Simulation summary

## the reaction CH2CHCHCH2O* → CH2CHCCH2O* + H* on Ru(10-11)
harmonic transition-state theory on rev-vdW-DF2 results
remark: this method missed its lab check on barriers
log₁₀ of the forward rate constant k$_f$ (s⁻¹) at 200 °C: 12.4
log₁₀ of the forward rate constant k$_f$ (s⁻¹) at 300 °C: 12.6
log₁₀ of the forward rate constant k$_f$ (s⁻¹) at 400 °C: 12.7
log10 of the reverse reaction rate per site in s⁻¹ at unit coverages and 300 °C: 7.6